Density: calculated and measured

B20 RhSi (P213). Experiment gives 8.5 g/cm³ (B20, X-ray density). Calculations give 8.48 g/cm³ with DFT-r2SCAN, 8.281 g/cm³ with DFT-PBE and 8.53 g/cm³ with DFT-PBEsol.

B3N3H6 (P43212). Experiment gives 1.115 g/cm³ (tetragonal, 115 K, calculated from lattice parameters). Calculations give 1.218 g/cm³ with r2SCAN+D3(BJ) and 1.23 g/cm³ with r2SCAN+rVV10.

Li2WO3(TeO3) (P21/c). Measurements give 5.729 g/cm³ (calculated from unit cell). Calculations give 5.86 g/cm³ with r2SCAN+rVV10 and 5.73 g/cm³ with DFT-r2SCAN.

Chevrel-phase Mo3S4. Measurements give 5.2 g/cm³ (X-ray density from lattice parameters). Calculations give 5.11 g/cm³ with DFT-r2SCAN, 5.2 g/cm³ with r2SCAN+rVV10 and 5.29 g/cm³ with DFT-PBEsol.

CaB2O4 (Pa-3). In the lab it is 3.426 g/cm³ (IV, high-pressure form made at 25-40 kbar). Calculations give 3.44 g/cm³ with DFT-r2SCAN.

Pb5(PO4)3Cl (P63/m). Measurements give 7.04 g/cm³ (pyromorphite, specific gravity of mineral). Calculations give 7.06 g/cm³ with DFT-r2SCAN.

tetragonal Mo2N. Measurements give 9.3 g/cm³ (β, tetragonal). Calculations give 9.41 g/cm³ with DFT-PBE, 9.53 g/cm³ with DFT-r2SCAN, 9.59 g/cm³ with r2SCAN+rVV10, 9.671 g/cm³ with DFT-PBEsol and 9.803 g/cm³ with DFT (LDA).

PbI2 (P-3m1). Measurements give 6.16 g/cm³ (2H), 6.2 g/cm³ (hexagonal, layered) and 6.097 g/cm³ (hexagonal, powder, 298 K, X-ray diffraction). Calculations give 6.35 g/cm³ with HSE06+D3, 5.16 g/cm³ with DFT-PBE and 6.52 g/cm³ with DFT (LDA).

Ni(NH3)4(NO2)2 (C2/m). Measurements give 1.82 g/cm³ (trans, monoclinic, 295 K). Calculations give 2.019 g/cm³ with r2SCAN+rVV10 and 1.97 g/cm³ with r2SCAN+U+rVV10.

spinel MnTi2O4. Experiment gives 4.37 g/cm³ (spinel, pycnometry) and 4.48 g/cm³ (spinel, X-ray density). Calculations give 4.56 g/cm³ with DFT-r2SCAN, 4.701 g/cm³ with DFT-PBEsol and 4.52 g/cm³ with DFT-PBE.

CoAs (Pnma). In the lab it is 8.22 g/cm³ (300 K). Calculations give 8.245 g/cm³ with DFT-PBE, 8.42 g/cm³ with DFT-r2SCAN, 8.5 g/cm³ with r2SCAN+rVV10 and 8.637 g/cm³ with DFT-PBEsol.

Fe2SiO4 (Pnma). Measurements give 4.402 g/cm³ (olivine, X-ray cell), 4.392 g/cm³ (fayalite, 298 K) and 4.393 g/cm³ (fayalite, 298 K). Calculations give 4.37 g/cm³ with r2SCAN+U, 4.4 g/cm³ with DFT-HSE06, 4.46 g/cm³ with r2SCANh, 4.46 g/cm³ with DFT-r2SCAN and 4.5 g/cm³ with r2SCAN+rVV10.